Crystal; Symmetry; System; Functional; Remark; Heat of formation [eV per atom]; measured
Pb₂K₄P₂BrCl; Immm, No. 71; -; PW91; -; -0.62; -
Mg2SnGeO6; R3; -; MACE-MPA-0 (machine-learned potential); -; -2.22; -
Al₃GaScYN₆; C2, No. 5; -; PET-MAD-S 1.6 (machine-learned potential); -; -1.36; -
HfSe₂; P2₁/c, No. 14; -; r2SCAN; doubtful: it includes the strain energy of another functional's geometry; -1.39; -
Y2Sc2InN5; C2/m; -; PET-OMat-S+D3(BJ) (machine-learned potential); -; -1.57; -
Sc₄YN₅; I4/mmm, No. 139; -; PET-OMAD-S (machine-learned potential); -; -2.01; -
HfOS; P2₁3, No. 198; -; PW91; doubtful: it includes the strain energy of another functional's geometry; -2.63; -
ordered Cd₀.₅Zn₀.₅Te; P3m1, No. 156; -; r2SCAN+D3(BJ); doubtful: it includes the strain energy of another functional's geometry; -0.50; -
CdSeO₄; Pmn2₁, No. 31; -; MACE-MPA-0 (machine-learned potential); -; -1.02; CdSeO4 (phase not stated): formation enthalpy = -633 kJ/mol (single crystal, 298 K)
Sn₃S₅Se; R3, No. 146; -; PET-OMat-S+D3(BJ) (machine-learned potential); -; -0.52; -
Al₆NiRu; P-6m2, No. 187; -; LDA; -; -0.44; -
AgGaO2; P3m1; -; PBE; -; -0.92; -
AlGaSc₂Se₆; R3, No. 146; -; PBE; doubtful: it includes the strain energy of another functional's geometry; -1.08; -
PdLi₂P₂O₇; Imma, No. 74; -; SevenNet-l3i5 (machine-learned potential); -; -1.98; -
FeLiP; P4/nmm, No. 129; -; PBE; doubtful: it includes the strain energy of another functional's geometry; -0.67; -
corundum-type In₂O₃; R-3c, No. 167; -; MACE-MPA-0+D3(BJ) (machine-learned potential); -; -1.80; formation enthalpy = -925.92 kJ/mol, or -1.9193 eV/atom (α, 298 K)
Ga3TeSe2; -; sheet; r2SCAN; -; -0.57; -
Sn₂Co; I4/mcm, No. 140; -; MACE-MPA-0 (machine-learned potential); -; -0.07; -
WTi3C4; R-3m; -; PBE; doubtful: it includes the strain energy of another functional's geometry; -0.72; -
Zn₄Ge₂SnSiN₈; P1, No. 1; -; MACE-MPA-0 (machine-learned potential); -; -0.33; -
theta-Al₂O₃; -; -; PBE; doubtful: it includes the strain energy of another functional's geometry; -2.99; Al2O3 (phase not stated): formation enthalpy = -1676 kJ/mol, or -3.474 eV/atom (298.15 K)
HfIn₂SiO₇; Cm, No. 8; -; PBEsol; doubtful: it includes the strain energy of another functional's geometry; -2.38; -
AlBN₂; Pmc2₁, No. 26; -; LDA; doubtful: it includes the strain energy of another functional's geometry; -1.46; -
ZrPI; P3m1, No. 156; 2D form, 1-layer; LDA; -; -0.92; -
AlGaNAs; R3m, No. 160; -; PET-OMAD-S (machine-learned potential); -; -0.27; -
Al₂ScYN₄; Pmm2, No. 25; -; PET-OMat-S (machine-learned potential); -; -1.39; -
RuNbTi₄C₃N₃; Pm, No. 6; -; PBE; -; -0.88; -
Zn₂MgTe₃; P3m1, No. 156; -; SCAN; doubtful: it includes the strain energy of another functional's geometry; -0.63; -
FeSb₂; Pnnm, No. 58; -; LDA; doubtful: it includes the strain energy of another functional's geometry; -0.15; formation enthalpy = -15.1 kJ/mol (298 K)
matlockite-type BiOI; -; 2D form, 1-layer; PBE+D3; doubtful: it includes the strain energy of another functional's geometry; -1.08; -
NiPtGeSi; P2₁/m, No. 11; -; PBEsol; -; -0.55; -
AlMn₂VO₆; R3, No. 146; -; r2SCAN; "not the ground state; doubtful: it includes the strain energy of another functional's geometry"; -2.50; -